Q: What does DFT-LDA give for vanadium chromium germanide (VCr4Ge3) (No. 140)?
A: The volume is 12 Å³/atom.

Task: estimate the PBEsol result for TiN: the TiN(001) surface with 1 Cl and 2 O added, and 1 N removed, structure 4d5c17.
Answer: energy from the start -5.97 eV

Q: What does r2SCAN+rVV10 give for Cs2 Cu1 H1 Se2 (No. 12)?
A: The density is 4.02 g/cm³, the energy above competing phases is 24 meV/atom and the cohesive energy is 3.07 eV/atom.

Task: estimate the r²SCAN result for the (40-1) surface of AcPt2Si2 (C2/m).
Answer: surface energy 1.2 J/m2

Q: What does GGA-PBE give for intermetallic Ra3Rh4Pb4 (No. 139)?
A: The density is 9.55 g/cm³, the cohesive energy is 3.76 eV/atom and the states at Fermi level is 1.01 per eV per atom.

Q: What does r2SCAN give for boron-doped 4H-SiC with a doping concentration of 10^18 cm⁻³, grown at 2025 °C, an anion share of 1 and a hydrogen pressure of 10^−0.5 bar (remark: hydrogen from H2 or its compound with the anion, whichever gives it the lower chemical potential; in holes, at the solubility limit)?
A: The log10 of the doping limit per cm³ is 18.93.

Task: estimate the r²SCAN result for the (100) face of lanthanum palladium silicide (LaPdSi3) (No. 107).
Answer: barrier to splitting gaseous H2 in r2SCAN 0.61 eV, barrier to splitting adsorbed H2 in r2SCAN 0.74 eV, transition-state energy for splitting H2 in r2SCAN 0.61 eV, adsorption energy of whole H2 in r2SCAN -0.13 eV and energy of H2's fragments side by side in r2SCAN 0.01 eV

Task: estimate the r2SCAN+rVV10 result for the (20-1) face of potassium barium telluride (K2BaTe2) (No. 12).
Answer: ionization potential 3.2 eV

Q: What does r²SCAN give for potassium bismuth telluride (KBi2Te4) (No. 166)?
A: The formation energy is -0.4 eV/atom.

Task: estimate the r²SCAN result for F6 I2 Na3 Ta1 (No. 147).
Answer: calculated band gap 3.6 eV

Task: estimate the r2SCAN+rVV10 result for calcium bismuth iodide (Ca2BiI) (No. 12).
Answer: magnetic moment 0.0 μB/atom

Q: What does r2SCAN, averaged at 300 K give for strontium mercury bromide (Sr2HgBr6) (No. 148)?
A: The mean hole mass is 4.08 mₑ.